[BEEF-vdW] LiO2 in Pa-3, (001) surface, 9.6 Å film: E_surf = -0.02 J/m²
[PET-OMat-S (machine-learned potential)] Ag4Hg2SiGeS2Te6 in Cm: cell volume per atom = 30.7 Å³ per atom